According to DFT (r2SCAN), ZrNbN2 [P4/mmm] has a density of states within about 0.2 eV of the Fermi level of 0.429 states/eV per atom and a mean Fermi velocity of 8.584 10⁵ m/s.
According to GFN1-xTB (tight binding), a 2D sheet of NbMoS₃Se has a density of states within about 0.2 eV of the Fermi level of 0.818 states/eV per atom.
At the DFT (r2SCAN) level, rhombohedral Hf₂Ti₃CN₄ [R3m] (under biaxial strain of -1% in the (0001) plane) shows a density of states within about 0.2 eV of the Fermi level of 0.352 states/eV per atom.
According to DFT-LDA, VFe2Be [Fm-3m] (on the lattice of VFe2Al) has a density of states within about 0.2 eV of the Fermi level of 0.869 states/eV per atom, a mean Fermi velocity of 2.211 10⁵ m/s, a spin polarisation near the Fermi level of -68.57 % and a largest spin moment on one atom of 0.560 μB.